Calculated properties

With DFT-PBEsol, we obtain for MoCr$_{3}$ [#65] a unit cell dimension a of 2.919 Å, a lattice parameter b of 4.154 Å, a unit cell dimension c of 8.116 Å, a ρ$_{calc}$ of 8.504 g/cm3, a mean nearest-neighbor separation of 2.435 Å and a min. Cr–1NN distance of 2.401 Å.